DFT results

formula  system  theory  remark  shortest Co–Co bond length [angstrom]  longest Co-Co bond distance [angstrom]  Co(surface)-C(adsorbate) bond distance [angstrom]
clean Co(0001)  surface Co atom (bonded to 9 Co, and to C of the adsorbate; level with the adsorbate-free surface's top heavy atom; one of 3 alike) beside the adsorbed product of the step AlMe3 → AlMe2* + Me*, surface concentration Γ = 1.19 nm⁻²  r2SCAN+rVV10  the product may have lower forms  2.41  2.50  2.16